DFT results

Ba₃Np₂O₇ (space group I4/mmm, tetragonal) was studied in r²SCAN shifted to the HSE06 gap, where its refractive index at long wavelengths equals 2.01, its electronic permittivity equals 4.05, its refractive index at 589 nm equals 2.07, its birefringence at long wavelengths equals 0.040, its birefringence at 589 nm equals 0.047 and its Abbe number equals 21.

LiGdOS (space group P4/nmm) was studied in r²SCAN, where its field gradient Vzz (S) equals -1.26 ×10²¹ V/m², its field gradient's asymmetry (S) equals 0.00, its quadrupole coupling size (S) equals 2.11 MHz and its highest NQR line (S) equals 1.06 MHz.

Within r²SCAN, Sr₂CaNi₉ (space group R3̄m, rhombohedral) is found to have a plasma frequency of 2.82 eV, a rms Fermi velocity of 2.59 ×10⁵ m/s, a resistivity times mean free path of 18.3 ×10⁻¹⁶ Ω m², a lowest plasma frequency of 2.11 eV, a highest plasma frequency of 3.11 eV and a resistivity times mean free path along best axis of 15.4 ×10⁻¹⁶ Ω m².

Within r²SCAN, V6Al2C (space group Immm) is found to have an elastic constant (C44) of 122 GPa, an elastic constant (C55) of 123 GPa and an elastic constant (C66) of 84.1 GPa.

MgZrBi2 (space group P4/mmm) was studied in r²SCAN+rVV10, where its mean interband ε2 from 800 to 2500 nm equals 37.

Within r²SCAN, Ti₈WGa₂ (space group C2/m, monoclinic) is found to have a mean Bader charge (Ti) of 0.65 e, a mean Bader charge (W) of -2.27 e and a mean Bader charge (Ga) of -1.45 e.

Within r²SCAN, Ti₂VFe (space group P4/mmm, tetragonal) is found to have a plasma frequency of 2.87 eV, a rms Fermi velocity of 2.39 ×10⁵ m/s, a resistivity times mean free path of 17.7 ×10⁻¹⁶ Ω m², a lowest plasma frequency of 2.67 eV, a highest plasma frequency of 2.97 eV and a resistivity times mean free path along best axis of 16.4 ×10⁻¹⁶ Ω m².

Rb₃TlCe₃Se₈ (space group R3̄m, rhombohedral) was studied in r²SCAN+rVV10, where its electrons per atom (filled shells, Ce 4f) equals 1.1, its band centre from the Fermi level (filled shells, Ce 4f) equals -0.57 eV, its electrons per atom (filled shells, Se 4p) equals 4.7 and its band centre from the Fermi level (filled shells, Se 4p) equals -2.04 eV.

Within r²SCAN+SOC, C₁₁H₇ClFN₃O (space group Cc, monoclinic) is found to have a valence spin splitting of 0.00 meV and a conduction spin splitting of 0.00 meV.

Within r²SCAN, SrPa₂F₁₁ (space group Ibam, orthorhombic) is found to have a volume of 18.5 Å³/atom.

Ga₇Sn₆ (space group R3̄m, rhombohedral) was studied in r²SCAN, where its plasma frequency equals 7.39 eV, its rms Fermi velocity equals 10.8 ×10⁵ m/s, its resistivity times mean free path equals 10.4 ×10⁻¹⁶ Ω m², its lowest plasma frequency equals 5.77 eV, its highest plasma frequency equals 8.08 eV and its resistivity times mean free path along best axis equals 8.97 ×10⁻¹⁶ Ω m².

Within r²SCAN, CrAu₁₂Zn₃ (space group P4/mmm, tetragonal) is found to have a states at the Fermi level of 0.32 per eV per atom.